Computed values

We ran r2SCAN ΔSCF on r2SCAN+rVV10 geometries on a surface Ru atom (bonded to H, 6 Al and 4 Ru, and to S of the adsorbate; 0.2 Å above the adsorbate-free surface's top heavy atom) beside reacted EtSH (split into C2H5S (on Ru) and H (on Ru)) on clean RuAl(110) slab (coverage = 1.00/nm2) (remark: its lab check passed, but had no case like this; other products may be lower) and found that its Ru 3d5/2 CLS relative to the substrate component is 0.45 eV, its initial-state contribution to the Ru 3d5/2 core-level shift relative to the substrate peak is 0.49 eV and its Ru 3d5/2 XPS shift due to final-state effects, measured from the substrate's own peak is -0.04 eV.